DFT results

Calculations on Mo(CO)6 adsorbed on a full inhibitor layer of benzotriazole (bound by benzotriazole → C6H4N3* + ½ H2; 5.0 per nm²) on pristine (100) surface of TiN (1.78 nm² surface unit cell) with rev-vdW-DF2//r²SCAN+rVV10 (remark: not checked against measurements) yield a molecular ΔE_ads (negative for binding) of -0.32 eV.
With rev-vdW-DF2//r²SCAN+rVV10, we obtain for MoF6 adsorbed on a full inhibitor layer of butanal (bound by butanal → C4H7O* + ½ H2; 4.0 per nm²) on bare W(110) (1.48 nm² cell) (remark: not checked against measurements; the adsorbed precursor is ionized, so this holds only at about one per cell) a molecular ΔE_ads (negative for binding) of -0.89 eV.
With r²SCAN+rVV10, we obtain for MoOCl4 adsorbed on H-passivated Si(110) with a single H bonded to every outermost Si atom (1.25 nm² surface unit cell) (remark: not checked against measurements; an electron probably moves on adsorption) a molecular ΔE_ads (negative for binding) of -0.63 eV.
Calculations on trimethylgallium adsorbed on a full inhibitor layer of butanethiol (bound by BuSH + OH* → C4H9S* + H2O; 3.3 per nm²), less one molecule per cell, on a-HfO2 (6.7 OH/nm²) (1.19 nm² surface unit cell) with optB88-vdW//r²SCAN+rVV10 (remark: not checked against measurements; one patch of a glass that a learned potential made) yield a molecular ΔE_ads (negative for binding) of -1.02 eV.
Calculations on bis(ethylcyclopentadienyl)ruthenium adsorbed on a full inhibitor layer of p-toluidine (bound by toluidine → C7H8N* + ½ H2; 1.9 per nm²) on bare Ru(0001) (1.57 nm² cell) with rev-vdW-DF2//r²SCAN+rVV10 (remark: not checked against measurements) yield a molecular ΔE_ads (negative for binding) of -0.75 eV.
Calculations on WOCl4 adsorbed on a full inhibitor layer of (dimethylamino)trimethylsilane (bound by SiMe3(NMe2) + H* → SiC3H9* + C2H7N; 2.7 per nm²) on amorphous Al2O3 with 7.2 OH per nm² (1.11 nm² cell) with r²SCAN+rVV10 (remark: not checked against measurements; one patch of a glass that a learned potential made; the slab has a lower form) yield a molecular ΔE_ads (negative for binding) of -0.70 eV.
With optB88-vdW//r²SCAN+rVV10, we obtain for tricarbonyl(trimethylenemethane)ruthenium adsorbed on a full inhibitor layer of (dimethylamino)trimethylsilane (bound by SiMe3(NMe2) + H* → SiC3H9* + C2H7N; 2.5 per nm²) on (101)-oriented α-cristobalite SiO2 with single ≡Si–OH groups at a surface concentration of 4.9 nm⁻² (1.63 nm² surface unit cell) (remark: not checked against measurements) a molecular ΔE_ads (negative for binding) of -0.62 eV.
Calculations on H2 adsorbed on amorphous WO3 with 4.1 OH per nm² (a model of tungsten's native oxide) on which MoOF4 has reacted with a surface O-H* to give O-MoOF3* and HF (1.46 nm² surface unit cell) with ωB97M-V//r²SCAN+rVV10 (remark: not checked against measurements; one patch of a glass that a learned potential made; the precursor's own reaction is doubtful) yield a molecular ΔE_ads (negative for binding) of -0.02 eV.
With rev-vdW-DF2//r²SCAN+rVV10, we obtain for HfCl4 adsorbed on a full inhibitor layer of bis(dimethylamino)dimethylsilane (bound by SiMe2(NMe2)2 + H* → SiC4H12N* + C2H7N; 1.4 per nm²), less one molecule per cell, on Cu2O(100) with 5.6 bridging OH/nm² (model of native copper oxide) (1.43 nm² surface unit cell) (remark: not checked against measurements) a molecular ΔE_ads (negative for binding) of -1.43 eV.
With optB88-vdW//r²SCAN+rVV10, we obtain for dicarbonyl(cyclopentadienyl)(ethyl)ruthenium adsorbed on model Ru native oxide: disordered RuO2 overlayer on Ru(0001), 3.8 OH per nm² (1.57 nm² surface unit cell) (remark: not checked against measurements; its electronic state is in doubt; one patch of a glass that a learned potential made) a molecular ΔE_ads (negative for binding) of -1.09 eV.
Calculations on HfCl4 adsorbed on a full inhibitor layer of benzoic acid (bound by PhCOOH → C7H5O2* + ½ H2; 5.4 per nm²), less one molecule per cell, on bare Cu(111) slab (1.48 nm² surface unit cell) with r²SCAN+rVV10 (remark: not checked against measurements) yield a molecular ΔE_ads (negative for binding) of -0.37 eV.